Calculated properties

Within r2SCAN+U+rVV10, In2Cr3F8 (space group P-1) is found to have a formation energy of -2.35 eV per atom.